* indium selenide InSe, 2D slab, 2L, θ = 180°, Se atop In: HSE06 electron affinity (EA) 4.27 eV
* WSSe, 2D slab, two monolayers stacked with a 180° twist, selenium over hollow sites: PBE (remark: doubtful) electron affinity (EA) 4.61 eV
* BP, sheet, two layers, turned 180°, B over B: HSE06 electron affinity (EA) 4.61 eV
* indium gallium sulfide InGaS2, 2D slab: HSE06 (remark: doubtful) electron affinity (EA) 3.81 eV
* MoSe2, sheet, two layers, turned 180°, Se over a hollow: rev-vdW-DF2 electron affinity (EA) 4.15 eV
* ScBiSe2Te, 2D slab: LDA (remark: doubtful) electron affinity (EA) 4.13 eV
* BiSbSTe2, 2D slab, 2L, θ = 180°, Te atop Sb: HSE06@PBE (remark: doubtful) electron affinity (EA) 4.16 eV
* BiSbSe2Te, sheet, two layers, parallel, Se over Te: rVV10 electron affinity (EA) 5.09 eV
* Hf2N2IBr, 2D slab, 2L, θ = 180°, I atop Hf: AM05 (remark: doubtful) electron affinity (EA) 4.83 eV
* tin sulfide SnS2, 2D slab, parallel-stacked bilayer, S on top of Sn: r2SCAN electron affinity (EA) 5.39 eV
* In2SeS, 2D slab, 2L, θ = 180°, Se atop In: LDA (remark: doubtful) electron affinity (EA) 5.24 eV
* bismuth telluride Bi2Te3, 2D slab, 2L, θ = 180°, Te aligned over a deeper Te atom: PBE+D3(BJ) (remark: doubtful) electron affinity (EA) 4.29 eV
* vanadium telluride VTe2, 2D slab: rev-vdW-DF2 electron affinity (EA) 5.13 eV
* cadmium indium aluminum sulfide CdInAlS4, 2D slab, two stacked monolayers, same orientation, sulfur above deeper-lying sulfur: RPBE+D3 (remark: doubtful) electron affinity (EA) 3.98 eV
* MoS2, sheet: LDA electron affinity (EA) 4.36 eV
* PbI2, sheet, two layers, parallel, I over a deeper I: r2SCAN+D3(BJ) electron affinity (EA) 3.73 eV
* SnSb2Te4, 2D slab, bilayer, one layer rotated by 180°, Te directly above Te: rVV10 electron affinity (EA) 4.49 eV
* platinum selenide PtSe2, 2D slab, two stacked monolayers, same orientation, selenium above deeper-lying selenium: PBE+D3(BJ) electron affinity (EA) 4.58 eV
* PtSSe, 2D slab, parallel-stacked bilayer, Se on top of Pt: PBE+D3(BJ) (remark: doubtful) electron affinity (EA) 5.30 eV
* calcium chloride CaCl2, 2D slab, bilayer, 0° twist, Cl atop Cl: HSE06@PBE electron affinity (EA) 1.80 eV
* gallium sulfide GaS, 2D slab: revPBE+D3(BJ) electron affinity (EA) 3.46 eV
* indium telluride InTe, 2D slab, bilayer, 0° twist, Te atop Te: LDA electron affinity (EA) 4.11 eV
* InSbSe2Te, 2D slab, parallel-stacked bilayer, Te on top of Se: RPBE+D3 (remark: doubtful) electron affinity (EA) 5.49 eV
* gallium selenide GaSe, 2D slab, 2L, θ = 180°, Se atop Ga: revPBE+D3(BJ) electron affinity (EA) 3.73 eV
* Ga2SeS, 2D slab, parallel-stacked bilayer, S on top of Se: HSE06@PBE (remark: doubtful) electron affinity (EA) 3.34 eV
* BSb, 2D slab, parallel-stacked bilayer, Sb on top of B: SCAN (remark: doubtful) electron affinity (EA) 4.42 eV
* SnBiSbTe4, 2D slab, parallel-stacked bilayer, Te on top of Bi: WC (remark: doubtful) electron affinity (EA) 4.44 eV
* SnSiCS, 2D slab: PBE+D3(BJ) (remark: doubtful) electron affinity (EA) 3.53 eV
* WSeTe, sheet, two layers, parallel, Se over W: r2SCAN (remark: doubtful) electron affinity (EA) 3.20 eV
* ZrS2, sheet, two layers, turned 180°, S over Zr: LDA (remark: doubtful) electron affinity (EA) 5.86 eV
* WSTe, sheet, two layers, parallel, S over Te: r2SCAN (remark: doubtful) electron affinity (EA) 3.07 eV
* CrPCl, 2D slab: LDA (remark: doubtful) electron affinity (EA) 5.73 eV